Computed values

MnPt₂Zn₆ (#12) | DFT (r2SCAN) | avg. Bader vol. (Mn): 11.1 Å³ | avg. Bader vol. (Pt): 20.1 Å³ | avg. Bader vol. (Zn): 12.7 Å³